Computed values

## reaction Ru(acac)* → Ru(CH3C(O)CHC(CH2)O)* + H* on Ru(10-15), acac: acetylacetonate
harmonic transition-state theory on r²SCAN+rVV10//rev-vdW-DF2 results
remark: the same calculation in rev-vdW-DF2 missed its lab check on barriers
log10(kf/s⁻¹) at 200 °C: 10.4
log10(kf/s⁻¹) at 300 °C: 10.7
log10(kf/s⁻¹) at 400 °C: 10.9
log10(k_rev/s⁻¹) at 300 °C, per site at unit coverages: 3.5

## alpha-alumina [R3̄c, #167], C incorporated on the O sublattice (CO), charge -1, spin 1/2, about C2 symmetry, nucleus: O with 4 Al at 1.80 to 2.09 Å, 2.64 Å from the atom with the most spin, mean of 2 alike
HSE06 results
smallest-magnitude principal value of the ¹⁷O hyperfine tensor: -0.27 MHz
¹⁷O HFC principal value Aii (second largest in magnitude): -0.37 MHz
¹⁷O principal hyperfine coupling constant (largest in magnitude): -4.07 MHz
core-polarization contribution to the ¹⁷O isotropic hyperfine coupling constant: 0.56 MHz

## Ti_5 on graphene, lowest in energy among the heaped or upright isomers
r²SCAN+rVV10 results
shortest intracluster Ti–Ti distance: 2.45 Å
shortest distance to a surface C atom: 2.32 Å
net Bader charge of the cluster: 2.71 e
sum of the Hirshfeld spin moments of the cluster atoms: 5.6 Bohr magnetons
metal–support adhesion energy of the whole cluster, with the free cluster held in its adsorbed shape (positive if bound): 5.04 eV

## HZO [Pc, #7], defect pair of an O vacancy and C incorporated on the O sublattice (VO–CO), polar orthorhombic phase, Hf and Zr in alternate (001) planes, charge +1, spin 1/2, on the O site with 2 Hf and 2 Zr at a mean 2.19 Å and the O site with 2 Hf and 2 Zr at a mean 2.19 Å, about C1 symmetry, nucleus: Hf with 7 O at 2.03 to 2.26 Å, 4.45 Å from the atom with the most spin
r²SCAN on HSE06 geometries results
remark: this charge is never the stable one; the isotropic part lacks core polarization
A_iso(¹⁷⁷Hf): 17.8 MHz
¹⁷⁷Hf anisotropic hyperfine parameter b (A∥ = a + 2b): 1.39 MHz

## amorphous 2:1:1 indium-gallium-zinc oxide, O atom (neighbours Zn at 1.93 Å (which has 4 O), Zn at 1.95 Å (4 O), In at 2.14 Å (6 O), Ga at 2.16 Å (5 O); 3.12 Å from the defect) at an O vacancy (charge 0; the missing O was bonded to 1 Ga and 2 Zn; nearest metals Ga at 1.6 Å, Zn at 1.6 Å, Zn at 2.8 Å, Zn at 3.0 Å and Zn at 3.3 Å), convolved with a 1 eV broadening function, energies calibrated on the observed peak of ZnO
r²SCAN with a full core hole results
remark: such values missed their lab check; a learned potential made the glass
O K-edge absorption onset at a cross section of 0.25 Mb: 532.10 eV
O K-edge XAS intensity-weighted average energy (IWAE, 528–548 eV): 538.53 eV
O K-edge NEXAFS peak position (1st of 4): 533.4 eV
position of the 2nd of 4 oxygen K-edge absorption peaks: 535.1 eV
position of the 3rd of 4 oxygen K-edge X-ray absorption peaks: 537.9 eV
O K-edge NEXAFS peak position (4th of 4): 539.5 eV

## hydroxylated monoclinic HfO2(-111), with 2.3 terminal OH and 2.3 bridging OH per nm², gain peak (mostly the symmetric C-H stretch of CH3 bonded to Si) in the infrared difference spectrum (after less before, reacting groups only, field normal to the surface, 20 cm-1 line width) of the step O-H* + SiMe3Cl → O-SiMe3* + HCl, 1.3 nm² cell
r²SCAN+rVV10 results
remark: not checked against measurements; the product may have lower forms
height-matched single-line IR intensity gained per simulation cell: 1.6 km/mol

## Al(iPr-amd)(C2H5) adsorbed on Al-terminated θ-CuAl2(001), iPr-amd: N,N'-diisopropylacetamidinate
rev-vdW-DF2 results
net atoms-in-molecules (AIM) charge of the adsorbate: -1.14 e
adsorption-induced work function change at a coverage of one adsorbate per 1.83 nm²: -0.50 eV
highest harmonic vibrational frequency of the adsorbate: 3055 1/cm

## a-C:H with 36 at.% H (modeled as C₉₆H₅₄), one N2 molecule, bottleneck of a single cell, C25 ring, center 1.52 Å from nearest unperturbed host atom, min. contact N–H 2.10 Å
PBE0-D3(BJ) on r²SCAN+rVV10 geometries results
remark: not checked against measurements; the glass is a bond-switching model; for the intact gas, which may also react with the glass
permeation barrier (highest point on the lowest-barrier path through the glass, relative to the free gas): 1.85 eV
diffusion barrier (highest point on the lowest-barrier path through the glass, relative to the lowest-energy site): 1.51 eV

## low-density non-crystalline InGaZnO₄ (mass density 4.75 g/cm³), O atom (of a hydroxyl; neighbours Zn at 2.21 Å (which has 4 O), In at 2.26 Å (6 O), In at 2.43 Å (6 O); H at 0.973 Å; 0.97 Å from the defect) at interstitial H (charge +1; as a hydroxyl; nearest metals Zn at 2.6 Å, In at 2.6 Å, In at 2.7 Å, Ga at 3.3 Å and Ga at 3.6 Å), convolved with a 1 eV broadening function, energies calibrated on the observed peak of ZnO
r²SCAN with half a core hole results
remark: not checked against measurements; a learned potential made the glass; includes a lasting rearrangement of the glass
oxygen K-edge photoabsorption cross section at peak 1 of 2: 1.32 Mb
O K-edge XAS intensity at the top of peak 2 of 2 (as a cross section): 0.49 Mb

## 4H-silicon carbide, Ni incorporated on the Si sublattice (NiSi), 4H polytype, charge -1, spin 3/2, on the hexagonal site of Si, about C3v symmetry, nucleus: Ni with 4 C at 1.97 to 1.99 Å, part of the defect and with the most spin
r²SCAN on HSE06 geometries results
remark: transition-metal guests' couplings missed their lab check; the orbital term is left out, and may be large
⁶¹Ni anisotropic hyperfine interaction constant b (A∥ = a + 2b): 0.35 MHz

## alpha-quartz germanium dioxide, Ru incorporated on the Ge sublattice (RuGe)
r²SCAN with HSE06 band edges results
remark: less sure for a partly filled d or f shell; the host's gap may be too narrow
(+2/+1) thermodynamic transition level above the valence band edge: 1.67 eV
(+2/+1) thermodynamic transition level below the conduction band edge: 3.81 eV
(+1/0) thermodynamic transition level above the valence band edge: 2.97 eV
(+1/0) thermodynamic transition level below the conduction band edge: 2.51 eV

## indium phosphide, Ca incorporated on the In sublattice (CaIn), net charge -1 e
r2SCAN results
Ca self-force constant (same in all directions): 7.1 eV/Å²